Computed values

(110)-oriented As2Rb2Si surface (Ibam), Rb termination above As, from the bulk band edges / HSE06 hybrid DFT (remark: The ionisation energy lies outside the usual range, so it may be wrong) / E_vac − E_VBM 1.89 eV
(101)-oriented orthorhombic distrontium germanide surface, SrGe termination above Sr, from the bulk band edges / HSE06 hybrid DFT / E_vac − E_VBM 3.01 eV